First-principles data

Compound & System & Method & Remark & Result \\
\hline
non-crystalline In-Ga oxide of metal composition In:Ga = 1:5 & Ga atom (bonded to 5 O; 2.59 Å from the defect) at interstitial H (charge +1; as a hydroxyl; nearest metals Ga at 2.5 Å, In at 2.6 Å, Ga at 2.6 Å, In at 2.6 Å and Ga at 2.7 Å) & HSE06 on r2SCAN geometries & such values missed their lab check; a learned potential made the glass & quadrupole coupling C_Q of ⁷¹Ga 9.7 MHz \\
amorphous Ga-Zn oxide (Ga:Zn = 5:1) & Ga atom (with a share of the trapped electrons; neighbours O at 1.91, 1.91 and 2.05 Å; nearest metal Ga at 2.47 Å; 2.55 Å from the defect) at interstitial H (charge -1; as a hydroxyl; nearest metals Ga at 2.3 Å, Zn at 2.4 Å, Ga at 2.6 Å, Ga at 3.1 Å and Zn at 3.2 Å) & r2SCAN meta-GGA & such values missed their lab check; a learned potential made the glass; metals trap two of the electrons & quadrupole coupling C_Q of ⁷¹Ga -31.5 MHz; field-gradient asymmetry η 0.38 \\
amorphous InGaZnO₄ generated with a cooling rate of 3 K/ps & Ga atom (with a share of the trapped electrons; neighbours O at 1.89, 1.89 and 1.99 Å; nearest metal Zn at 2.50 Å; 1.43 Å from the defect) at an O vacancy with one H 2.4 Å away (charge -1; as H on metal; the missing O was bonded to 2 Ga and 1 Zn; the metals nearest to the vacant site are Zn at 1.4 Å, Ga at 1.4 Å, Ga at 2.0 Å, Zn at 3.4 Å and Zn at 3.7 Å) & HSE06 on r2SCAN geometries & such values missed their lab check; a learned potential made the glass; it may ionize in a larger cell; metals trap two of the electrons, and in HSE06 such forms are almost never as stable as charge +1 & quadrupole coupling C_Q of ⁷¹Ga -24.9 MHz; field-gradient asymmetry η 0.73 \\
amorphous Ga-Zn oxide (Ga:Zn = 2:1) & Ga atom (bonded to 4 O at 1.81 to 1.88 Å) (the lower in coupling of 2 such), defect-free, quenched sample 5 & r2SCAN with semicore states & such values missed their lab check; a learned potential made the glass & quadrupole coupling C_Q of ⁷¹Ga 10.9 MHz \\
amorphous 1:4:1 indium-gallium-zinc oxide & Ga atom (bonded to 4 O; 3.60 Å from the defect) at an O vacancy (charge 0; the missing O was bonded to 3 Ga; nearest metals Ga at 1.4 Å, Ga at 1.7 Å, Ga at 2.4 Å, Ga at 3.5 Å and In at 3.6 Å) & LAK on r2SCAN geometries & such values missed their lab check; a learned potential made the glass & quadrupole coupling C_Q of ⁷¹Ga -17.9 MHz \\
amorphous 1:2:1 indium-gallium-zinc oxide & Ga atom (bonded to 4 O; 3.07 Å from the defect) at an O vacancy (charge 0; the missing O was bonded to 1 In, 1 Ga and 1 Zn; nearest metals Ga at 1.7 Å, Zn at 1.7 Å, In at 2.9 Å, Ga at 3.1 Å and Ga at 3.2 Å) & HSE06 on r2SCAN geometries & such values missed their lab check; a learned potential made the glass; includes a lasting rearrangement of the glass; the sign means little, as η is near 1 & quadrupole coupling C_Q of ⁷¹Ga 13.5 MHz \\
amorphous In-Ga oxide (In:Ga = 3:1) & Ga atom (bonded to 4 O; 3.87 Å from the defect) at interstitial H (charge -1; as H on metal; nearest metals Ga at 1.7 Å, In at 2.0 Å, Ga at 2.6 Å, In at 3.6 Å and Ga at 3.7 Å) & r2SCAN meta-GGA & such values missed their lab check; a learned potential made the glass; usually not the lowest form at this charge & quadrupole coupling C_Q of ⁷¹Ga 10.0 MHz; field-gradient asymmetry η 0.62 \\
amorphous In-Ga-Zn oxide (In:Ga:Zn = 2:1:1) & Ga atom (neighbours O at 1.80, 1.85, 1.89 and 1.93 Å; nearest metal In at 2.92 Å; 1.67 Å from the defect) at an O vacancy (charge +2; the missing O was bonded to 1 In and 2 Ga; nearest metals Ga at 1.7 Å, Ga at 2.2 Å, In at 2.3 Å, Zn at 3.1 Å and In at 3.3 Å) & HSE06 on r2SCAN geometries & such values missed their lab check; a learned potential made the glass; includes a lasting rearrangement of the glass; the sign means little, as η is near 1 & quadrupole coupling C_Q of ⁷¹Ga -21.4 MHz; field-gradient asymmetry η 0.95 \\
amorphous 1:3:6 indium-gallium-zinc oxide & Ga atom (bonded to 4 O; 3.47 Å from the defect) at an O vacancy (charge 0; the missing O was bonded to 2 Ga and 2 Zn; nearest metals Ga at 1.5 Å, Zn at 1.6 Å, Zn at 2.3 Å, Ga at 2.7 Å and Ga at 3.5 Å) & LAK on r2SCAN geometries & such values missed their lab check; a learned potential made the glass & quadrupole coupling C_Q of ⁷¹Ga -20.5 MHz \\
amorphous 2:3:1 indium-gallium-zinc oxide & Ga atom (bonded to 4 O at 1.80 to 1.98 Å), defect-free, quenched sample 6 & r2SCAN with semicore states & such values missed their lab check; a learned potential made the glass & quadrupole coupling C_Q of ⁷¹Ga 26.9 MHz \\
amorphous 1:3:2 indium-gallium-zinc oxide & Ga atom (bonded to 4 O; 3.89 Å from the defect) at an O vacancy (charge 0; the missing O was bonded to 3 Ga; nearest metals Ga at 1.6 Å, Ga at 2.5 Å, Zn at 2.6 Å, Ga at 2.6 Å and Ga at 3.3 Å) & HSE06 on r2SCAN geometries & such values missed their lab check; a learned potential made the glass & quadrupole coupling C_Q of ⁷¹Ga 17.6 MHz \\
amorphous In-Ga-Zn oxide (In:Ga:Zn = 3:1:1) & Ga atom (bonded to 4 O; 3.31 Å from the defect) at an O vacancy holding one H (charge -1; as H on metal; the missing O was bonded to 2 In and 2 Zn; nearest metals Zn at 1.7 Å, Zn at 1.9 Å, In at 2.4 Å, Zn at 2.5 Å and Ga at 3.2 Å) & LAK on r2SCAN geometries & such values missed their lab check; a learned potential made the glass; it may ionize in a larger cell; metals trap two of the electrons, and in HSE06 such forms are almost never as stable as charge +1; includes a lasting rearrangement of the glass & quadrupole coupling C_Q of ⁷¹Ga 16.4 MHz \\